Calculated properties

HfSr<sub>6</sub>O<sub>8</sub> (space group Fm-3m) / DD-r²SCANH with spin-orbit coupling / calculated VBM–CBM gap: 6.44 eV
ScRbO<sub>2</sub> (space group R-3m) / r²SCAN+rVV10 / compression modulus: 110 GPa
Al2SiSe (space group I-42d), (103) surface / r2SCAN / surface energy γ: 0.89 J/m²
SrTa2O6 (space group Pnma) / HSE06 / calculated minimum direct band gap: 4.91 eV [lab value: band gap 4.4 eV (orthorhombic)]
fluorite-type CoSi<sub>2</sub> / r²SCAN, from the Fermi surface / average plasma frequency: 6.54 eV [lab value: plasma energy 5.8 eV (optical)]
In<sub>5</sub>Y<sub>3</sub>S<sub>12</sub> (space group P2<sub>1</sub>/m) / r²SCAN+rVV10 / average volume per atom: 22.2 Å^3/atom
Zr6ON (space group R32) / PBEsol / compression modulus: 141 GPa
W<sub>7</sub>Ba<sub>8</sub>N<sub>24</sub>S (space group P1), (100) surface plane / r2SCAN (remark: may be polar) / surface energy γ: 0.56 J/m²
ScLaSi<sub>3</sub> (space group Cmcm) / r²SCAN+rVV10 / modulus of rigidity (G): 56 GPa / Young's modulus (Y): 141 GPa
Li<sub>3</sub>SbS<sub>4</sub> (space group Pmn2<sub>1</sub>) / HSE06 / calculated minimum direct band gap: 3.43 eV / calculated E<sub>g</sub>^SOC: 3.34 eV
Zr<sub>3</sub>N<sub>2</sub> (space group R-3c), (11-23) surface plane / learned potential, on a structure that it relaxed and DFT didn't / adsorption energy of CO predicted by a machine-learned interatomic potential on its own optimized structure, with no DFT optimization: -3.16 eV
ZnCu<sub>16</sub>Ca<sub>15</sub>O<sub>32</sub> (space group C2/m) / r²SCAN+U / ρ: 4.90 g/cm^3 / decomposition energy (negative if stable): 38 meV atom⁻¹
Ba2Sr6Ni (space group Fm-3m) / r2SCAN / average volume per atom: 51.9 Å^3/atom
In<sub>2</sub>Bi<sub>2</sub>Se<sub>5</sub> (space group P-3m1) / r²SCAN+rVV10 / net magnetic moment μ: 0.00 μB/atom
SrSiF<sub>6</sub> (space group R-3m) / r²SCAN+rVV10 / ΔE<sub>f</sub>: -3.86 eV per atom
Pt<sub>2</sub>TlS<sub>3</sub> (space group P-3m1), (0001) surface plane / HSE06, as a correction to r²SCAN+rVV10 / ionization potential from the HSE06 hybrid functional: 4.92 eV / electron affinity (EA) from the HSE06 hybrid functional: 3.70 eV
MgCN2 (space group R-3m) / HSE06 / calculated minimum direct band gap: 5.87 eV / ρ: 2.45 g/cm^3 / decomposition energy (negative if stable): -267 meV atom⁻¹
Ni<sub>8</sub>Si<sub>2</sub>P (space group C2/m), (40-1) surface plane / RPBE / E<sub>ad</sub> of N using RPBE: -0.20 eV
Nb<sub>5</sub>Sr<sub>5</sub>O<sub>17</sub> (space group Pnnm), V<sub>O</sub><sup>0</sup>, O-rich limit / r2SCAN / formation enthalpy: 5.74 eV
Hf3Se2 (space group I4/mmm) / r²SCAN+D4 / modulus of rigidity (G): 46 GPa / Young's modulus (Y): 110 GPa
IrLa<sub>3</sub>Ge<sub>2</sub> (space group Pnma) / PBEsol / compression modulus: 62 GPa
ZnRhSc (space group Cmcm), (021) surface plane / r2SCAN / surface energy γ: 1.46 J/m²
Ni<sub>2</sub>LaSi (space group Cmcm), (170) surface plane, treated as non-magnetic / r2SCAN / electron work function: 3.52 eV
Na3Mg2SbS6 (space group C2/m) / HSE06 / calculated VBM–CBM gap: 2.11 eV